DFT results

compound; symmetry; system; functional; remark; highest-frequency Γ mode without LO–TO splitting [1/cm]
Ag2W; Immm, No. 71; -; EAM (force field); without LO-TO splitting; 156
PdIn; Pm-3m; -1% biaxial strain in the (111) plane; DFT-PBEsol; without LO-TO splitting; 156